Simulation summary

compound, symmetry, system, functional, remark, result
cleavage of the FeF–O bond in gas-phase FeOF, -, -, ωB97M-V//ωB97X-D3(BJ), "not checked against measurements; unsure, as CCSD(T) disagrees; a ground state's spin is unsure", bond dissociation energy D_0 4.24 eV
β-phase Ga₂O₃ (C2/m) at a doping level of 1.6×10²¹ cm⁻³ (Se substituting for 2.78% of the O atoms), -, "periodic array of neutral dopants, site beside 3 Ga (1 of them tetrahedral), at the undoped r2SCAN lattice, no spin-orbit coupling", DFT-r2SCAN, not checked against measurements, "zone-folding-corrected conduction-band group velocity relative to the undoped band's, at the Fermi level that one electron per dopant would give 1.01; spectral weight of the unfolded conduction band at the level corresponding to one electron per dopant 94 %; Se character of the conduction band at the Fermi level corresponding to one electron per dopant 2.0 %; fraction of the conduction band on the replaced host atom prior to doping, at the filling level for one electron per dopant 1.5 %"
cyclo-C(CC)CHCHCCHCH adsorption structure on Ru(10-11), -, -, rev-vdW-DF2, this method missed its lab check, energy of formation from CH₄(g) and H₂(g) 7.25 eV
amorphous SiO2 with 4.1 OH per nm², -, "reaction O-[C4H12NSi]* + AlMe2(OiPr) → O-AlMe(OiPr)* + [C4H12NSi]Me (AlMe2(OiPr) = isopropoxodimethylaluminium) at a full inhibitor layer of bis(dimethylamino)dimethylsilane (bound by SiMe2(NMe2)2 + H* → SiC4H12N* + C2H7N; 2.1 per nm²), 1.45 nm² cell, gas at 10 Pa", transition-state theory on r²SCAN+rVV10, not checked against measurements; one patch of a glass that a learned potential made; the slab has a lower form; with estimated vibrations, "lg(A/s⁻¹) for the forward reaction of the adsorbed reactant, T = 250 °C 13.1; log10 of the first-order rate constant for reaction of the adsorbed species, in s⁻¹, at 250 °C -6.9"
diamond cubic Si, -, "C_Si-Zn_Si associate, charge -2, C3v symmetry, atom: the defect's C, with 3 Si and 1 Zn as neighbours", DFT-r2SCAN, -, "largest eigenvalue of the on-site force-constant matrix (all other atoms held fixed) 17.5 eV/Å²; intermediate principal value of the onsite force-constant tensor Φ_ii (all other atoms clamped) 17.2 eV/Å²; on-site IFC (softest axis, other atoms fixed) 9.49 eV/Å²"
monoclinic HfO₂, No. 14, "Tiᵢ, net magnetization 0 μB (q = +2), 1 μB (q = +1)", DFT-r2SCAN, the spin is unsure; this method missed its lab check, E(2+/+) - E_VBM 3.31 eV; E_CBM - E(2+/+) 1.28 eV
InGaZnO₄, No. 10, "Mn_Ga, Ga and Zn ordered in rows, charge +2, spin 1, about Cs symmetry, nucleus: O with 1 Mn at 1.73 Å, 1 Ga at 2.04 Å and 1 Zn at 2.14 Å, 1.73 Å from the atom with the most spin, mean of 2 alike", DFT-HSE06, -, ¹⁷O A-tensor eigenvalue of smallest magnitude -0.26 MHz; principal component of A(¹⁷O) with the second-largest magnitude 12.1 MHz; ¹⁷O principal hyperfine coupling constant (largest in magnitude) -24.7 MHz; core-polarization contribution to the ¹⁷O isotropic hyperfine coupling constant -0.67 MHz
CH3CHCH2 adsorbed on Al/Rh-terminated RhAl(110), -, -, rev-vdW-DF2, -, shortest adsorbate-to-substrate C–Rh bond distance 2.24 Å; maximum C-H bond length within the adsorbate 1.10 Å; max. C-C bond length (adsorbate) 1.51 Å
intermediate INT1 of aqueous-phase Si–N bond scission by HF₂⁻ in the Si3N4 model cluster Si(NH₂)₂F-NHSiH₃, -, "1 further explicit water, etchant at 1 mol/L, associative path; at this point: adduct", ωB97M-V/SMD//B3LYP-D4, -, Si-N Wiberg bond order (bond to the leaving group) 0.74; net atomic charge of the silicon centre from intrinsic atomic orbitals 1.83 e; IAO atomic charge on the departing N atom -1.18 e
non-crystalline SiOₓ of composition x = 1.75 (Si₄₀O₇₀ cell), -, "reaction Si-O + HF → Si-F + H-O of one molecule with one Si-O bond, avg. over 3 typical bond sites", PBE0-D3(BJ) on r²SCAN+rVV10 geometries, "barely checked against measurements; the glass is a bond-switching model; probably about 0.2 eV too low, to judge by coupled cluster on molecules; at some sites the attacked bond doesn't fully break; at some sites a higher saddle may lie on the way", transition-state energy relative to the gas-phase molecule and pristine glass 1.17 eV; activation energy relative to the molecule's lowest-energy state next to the bond 1.51 eV
*CH₃CH(C)CH₃ → *CH₃C(C)CH₃ + *H on the Al/Co-terminated CoAl(110) facet, -, -, r²SCAN+rVV10//rev-vdW-DF2, not checked against measurements; the slab's lower magnetic state isn't used, ΔE_r (each adsorbed species calculated separately) -0.34 eV
gas-phase dissociation NbEtCl4⁺ → NbCl4⁺ + C2H5, -, -, ωB97M-V//ωB97X-D3(BJ), not checked against measurements, dissociation energy at 0 K 0.66 eV
beta-Si₃N₄, -, "Mg_Si-Ti_Si associate, charge -2, C1 symmetry, local vibrational mode: the highest of 4, mostly of atoms other than the defect's Mg", HSE06 at r²SCAN's lattice, -, harmonic frequency ω 1210 cm-1
the gas-phase dissociative ionization e⁻ + BH2(NMe3) → BH(NMe3) + H⁺ + 2 e⁻, -, -, CCSD(T)//ωB97X-D3(BJ), not checked against measurements; a ground state's spin is unsure, reaction threshold energy from thermochemistry at 0 K 17.66 eV
ordered Sc₀.₁₂₅Al₀.₈₇₅N, No. 8, "Ru_Al, ordered alloy, Wyckoff position 2a, coordinated by 4 N at an average distance of 1.91 Å", r²SCAN with HSE06 band edges, less sure for a partly filled d or f shell; a charge may not be stable; an unsure finite-size correction; the host's gap may be too narrow, E(2-/3-) - E_VBM 5.25 eV; E_CBM - E(2-/3-) 0.10 eV
ZrB₂, No. 191, "glide on (0001) with slip vector 1/3[11-20], glide plane in the 1.78 Å interlayer gap", PBEsol on r²SCAN geometries, not checked against measurements, unstable stacking fault energy γ_usf with relaxation only normal to the slip plane 3585 mJ/m²